Within r²SCAN+rVV10 with HSE06 band edges, Cd2GeAs4(100) contacted by Sb2Te(0001) (remark: this method failed a lab check: a barrier's change between two metals on one substrate) is found to have a Schottky barrier height for electrons of 0.45 eV and a Schottky barrier height for holes of 0.28 eV. Within r²SCAN with HSE06 band edges, Sn on Bi's site in α-Bi2O3 (P21/c) (site 4e at 0.02 0.18 0.36, in the growth that favours it most) is found to have a formation energy with the Fermi level at midgap of 0.98 eV.